When C13H17BrClNO2 [P21] is calculated with r²SCAN+rVV10, the CBM effective mass is 3.60 m_0.